{"formula": "amorphous InGaZnO4", "case": "Ga atom (bonded to 6 O; 2.75 Å from the defect) at interstitial H (charge -1; as H on metal; nearest metals In at 1.8 Å, In at 1.8 Å, Ga at 2.7 Å, Ga at 3.1 Å and In at 3.2 Å)", "xc": "r2SCAN meta-GGA", "remark": "not checked against measurements; a learned potential made the glass; usually not the lowest form at this charge; without the cell's charged background, about 0.2 eV higher per unit of positive charge; with the core hole its sign may differ", "Ga 1s BE shift (initial state only) vs. mean Ga BE of the defect-free film [eV]": -0.18, "initial-state Ga 1s core-level shift (CLS) from the same atom's binding energy in the pristine structure [eV]": 0.27}